crystal  space group  method  volume [Å³/atom]
Tl2CuVS4  Fddd, No. 70  r²SCAN+rVV10  23.9